Calculated properties

Formula  Case  Theory  Remark  E_mix (reference: ZrSnSe4 and ZrPtSe4 sheets of the same type) [meV per atom]
Zr2SnPtSe8  2D form  PET-OMAD-S (machine-learned potential)  doubtful: the cell and its end members may not have kept one structure  5.915